First-principles data

Calculations on CH3CHOH/Ir(111) with 1.9 EtCp nm⁻² preadsorbed (1.61 nm² cell) with r2SCAN+rVV10//rev-vdW-DF2 (remark: the same calculation in rev-vdW-DF2 missed its lab check on clean surfaces) yield a formation energy (against CH4(g), H2O(g) and H2(g)) of 1.37 eV.